Simulation summary

Compound	Case	Method	Remark	Impurity segregation energy at its preferred segregation site, relative to its preferred site in bulk ruthenium (negative if bound) [eV]
Ti solute at the (11$\bar{2}$2)[1$\bar{1}$00] STGB in hcp Ru	segregant areal density 1.06 nm^-2	DFT (r2SCAN)	this method missed its lab check	-0.28